DFT results

Q: What does OFR2 give for the (010) surface of Pd4Cu3In2 [C2/m] (8.1 Å film)?
A: The density of electronic states g(E) within roughly 0.2 eV on either side of the Fermi level is 0.433 states/eV per atom.

Task: estimate the r²SCAN result for Mg6Pd2Zn [#164].
Answer: density of electronic states g(E) within roughly 0.2 eV on either side of the Fermi level 0.257 states/eV per atom

Q: What does HSEsol give for the (001) surface of PdCuSn [I4/mmm] (6.8 Å film) (remark: doubtful)?
A: The density of electronic states g(E) within roughly 0.2 eV on either side of the Fermi level is 0.392 states/eV per atom.

Q: What does r²SCAN give for the (10-10) surface of MgLaAu4Zn2 [#166] (slab thickness = 3.9 Å)?
A: The density of electronic states g(E) within roughly 0.2 eV on either side of the Fermi level is 0.461 states/eV per atom.

Task: estimate the r²SCAN result for the (10-11) surface of V7Co6 [#166] (slab thickness = 8.0 Å).
Answer: density of electronic states g(E) within roughly 0.2 eV on either side of the Fermi level 1.369 states/eV per atom

Task: estimate the r²SCAN result for the (001) surface of PdAuCu3 [#15] (slab thickness = 8.7 Å).
Answer: density of electronic states g(E) within roughly 0.2 eV on either side of the Fermi level 0.291 states/eV per atom

Task: estimate the LDA result for a (0001) surface slab of CoNi2 (around 12 Å thick, {111} surface in the parent cubic setting, substitutional Pt on the outermost Ni sites).
Answer: density of electronic states g(E) within roughly 0.2 eV on either side of the Fermi level 1.143 states/eV per atom, spin polarization near EF -69.61 % and maximum site-projected spin moment 1.801 μB

Q: What does r²SCAN give for a (100) surface slab of Ti2Pd2Ag (thickness t ≈ 15 Å (ordered-cell indices)) (remark: doubtful: the cells may be in different spin or electronic states, so their differences needn't come from the stated change)?
A: The density of electronic states g(E) within roughly 0.2 eV on either side of the Fermi level is 1.032 states/eV per atom.

Q: What does MVS give for the (111) surface of L12 UIr3 (slab thickness = 4.6 Å)?
A: The density of electronic states g(E) within roughly 0.2 eV on either side of the Fermi level is 1.747 states/eV per atom.

Q: What does HSE06 give for Sc2CuGa2 [#127]?
A: The density of electronic states g(E) within roughly 0.2 eV on either side of the Fermi level is 0.483 states/eV per atom.

Q: What does r²SCAN give for the (110) surface of Co4NiAl5 [#123] (slab thickness = 8.0 Å)?
A: The density of electronic states g(E) within roughly 0.2 eV on either side of the Fermi level is 0.563 states/eV per atom.

Q: What does vdW-DF3-opt2 give for the (010) surface of Zr2ZnSi [#38] (slab thickness = 5.7 Å)?
A: The density of electronic states g(E) within roughly 0.2 eV on either side of the Fermi level is 1.115 states/eV per atom.

Q: What does vdW-DF give for the (010) surface of Sr3Ir2Ga4 [#12] (slab thickness = 4.5 Å)?
A: The density of electronic states g(E) within roughly 0.2 eV on either side of the Fermi level is 0.507 states/eV per atom.

Q: What does optPBE-vdW give for the (010) surface of Sr4Cu2Al3 [#12] (slab thickness = 6.0 Å)?
A: The density of electronic states g(E) within roughly 0.2 eV on either side of the Fermi level is 0.777 states/eV per atom.

Task: estimate the PBEsol result for the (311) surface of Mn3Pt [Pm-3m] (4.3 Å film) (remark: doubtful).
Answer: density of electronic states g(E) within roughly 0.2 eV on either side of the Fermi level 0.934 states/eV per atom, spin polarization near EF -9.52 % and maximum site-projected spin moment 3.416 μB

Task: estimate the r²SCAN result for the (010) surface of WPt5 [Cmmm] (5.9 Å film).
Answer: density of electronic states g(E) within roughly 0.2 eV on either side of the Fermi level 1.173 states/eV per atom

As measured, Ni3Fe (Cu3Au type, Pm-3m) has an ordered moment of 2.97 μB (for Fe, ordered, neutron diffraction).
Q: What does SCAN+rVV10 give for Ni3Fe [#194]?
A: The density of electronic states g(E) within roughly 0.2 eV on either side of the Fermi level is 0.657 states/eV per atom, the spin polarization near EF is -60.36 % and the maximum site-projected spin moment is 3.163 μB.

Q: What does BLYP give for the (11-20) surface of SrPdP [#194] (slab thickness = 4.1 Å) (remark: doubtful)?
A: The density of electronic states g(E) within roughly 0.2 eV on either side of the Fermi level is 0.874 states/eV per atom.

Task: estimate the HSE06 result for a (10-10) surface slab of Mo2Zn (approximately 12 Å thick, {211} in cubic notation).
Answer: density of electronic states g(E) within roughly 0.2 eV on either side of the Fermi level 0.531 states/eV per atom

Q: What does MS1 give for TaNb6Mo2 [#12]?
A: The density of electronic states g(E) within roughly 0.2 eV on either side of the Fermi level is 1.057 states/eV per atom.

Task: estimate the r²SCAN result for Fe3Co2Pd [#123].
Answer: density of electronic states g(E) within roughly 0.2 eV on either side of the Fermi level 0.424 states/eV per atom, spin polarization near EF -42.31 % and maximum site-projected spin moment 3.209 μB

Q: What does optB86b-vdW give for the (100) surface of YMn2Si2 [#139] (slab thickness = 7.7 Å)?
A: The density of electronic states g(E) within roughly 0.2 eV on either side of the Fermi level is 0.659 states/eV per atom, the spin polarization near EF is -21.04 % and the maximum site-projected spin moment is 2.614 μB.

Task: estimate the HSE06 result for the (110) surface of TaCoCuAl [#99] (slab thickness = 9.9 Å).
Answer: density of electronic states g(E) within roughly 0.2 eV on either side of the Fermi level 0.440 states/eV per atom

Task: estimate the BLYP result for the (110) surface of Ti5Mn4Co [#123] (slab thickness = 8.3 Å) (remark: doubtful).
Answer: density of electronic states g(E) within roughly 0.2 eV on either side of the Fermi level 1.199 states/eV per atom, spin polarization near EF -46.78 % and maximum site-projected spin moment 2.402 μB